{"formula": "ZrP2S6", "sg": "Fdd2", "case": "on the lattice of TiP2S6", "xc": "r2SCAN", "⟨dNN⟩ [Å]": 2.075, "mean Zr-site bond distance (CN = 6) [Å]": 2.561}
{"formula": "WTe2", "case": "sheet, +1.6% uniaxial strain in its plane, at right angles to a shortest lattice vector, other dimensions held", "xc": "CHGNet 0.3.0 (machine-learned potential)", "energy relative to the unstrained structure [meV per atom]": 1.092, "uniaxial stress as force per unit width (positive for tension) [N/m]": 0.549}
{"formula": "Li₂Na₂OTe", "sg": "R3̄m", "xc": "PBE", "formation energy from the elements [eV per atom]": -0.88}
{"formula": "TiZr₂Sr₃O₉", "sg": "Cmmm", "case": "+2.25% shear deformation between [010] and [100]", "xc": "rigid-ion Morse (force field)", "energy relative to the unstrained structure [meV per atom]": 2.247, "shear stress [GPa]": 2.352}
{"formula": "ScInN2", "sg": "P4/mmm", "case": "+1% uniaxial strain along [110], other dimensions held", "xc": "PBEsol", "effective mass of electrons [m_0]": 0.10}
{"formula": "NbTaO₅", "sg": "Pmn2₁", "xc": "PBE", "cell volume per atom [Å3/atom]": 14.2}
{"formula": "HfZrTaN3", "sg": "P-3m1", "xc": "PET-OMat-S (machine-learned potential)", "minimum optical phonon frequency ω_min at the Γ point (imaginary modes negative) [cm⁻¹]": 68.49}
{"formula": "ordered PdGe₀.₅Si₀.₅", "sg": "P2₁/m", "xc": "PET-OMat-S (machine-learned potential)", "minimum optical phonon frequency ω_min at the Γ point (imaginary modes negative) [cm⁻¹]": 83.71}
{"formula": "Au3Ag2In2Bi3", "sg": "C2/m", "case": "+1.5% shear strain between [100] and [010]", "xc": "PBEsol", "⟨dNN⟩ [Å]": 2.820, "minimum distance from Au to its nearest neighbors [Å]": 2.745, "maximum distance from Au to its first-shell neighbors [Å]": 3.198}
{"formula": "Ti₂PbSrO₆", "sg": "Pmm2", "xc": "AM05+U", "cell volume per atom [Å3/atom]": 12.3}
{"formula": "wurtzite cadmium sulfide", "case": "(0001) in-plane biaxial strain of +0.75%", "xc": "PBE", "remark": "doubtful", "static dielectric constant": 10.3, "experimental value": "unstrained CdS (P63mc): static permittivity = 9.53 (compressional-mode transducer orientation)"}
{"formula": "CuTa", "sg": "Pm3̄m", "xc": "PBEsol", "remark": "doubtful", "DOS within ~0.2 eV of EF [states/eV per atom]": 0.471}
{"formula": "Ga3B3N5Sb", "sg": "P3m1", "xc": "PBE+D3(BJ)", "DOS within ~0.4 eV of EF [states/eV per atom]": 0.093}
{"formula": "InScSe₂Te", "case": "two-dimensional (2D) nanosheet", "xc": "PBEsol", "remark": "doubtful", "ionization potential (IP) [eV]": 5.02}
{"formula": "BiCa₆SiN₂", "sg": "Fm3̄m", "xc": "r2SCAN", "remark": "without LO-TO splitting", "maximum zone-center phonon frequency (no LO-TO splitting) [cm⁻¹]": 418}
{"formula": "Ti₃SrBa₂O₉", "sg": "Cmmm", "case": "(001) in-plane biaxial strain of +1%", "xc": "r2SCAN", "computed minimum direct energy gap [eV]": 2.320}